Within LAK, cubic Rb₂AgNiF₆ (space group Fm3̄m) (remark: doubtful: it includes the strain energy of another functional's geometry) is found to have a formation energy of -2.56 eV per atom. Fe3Mn2PdNi6 (space group Pmm2) was studied in DFT-HSE06 (remark: doubtful: the cell isn't fully relaxed), where its formation energy equals -0.17 eV per atom.